formula; space group; method; result
CsK3Cl8F4; No. 139; HSE06; "theoretical lowest direct bandgap 4.307 eV; directionally averaged hole effective mass (harmonic mean) 2.486 m0"
CuCNTe; No. 186; TPSSh; "theoretical lowest direct bandgap 2.170 eV; median photon energy of the optical transitions 5.581 eV"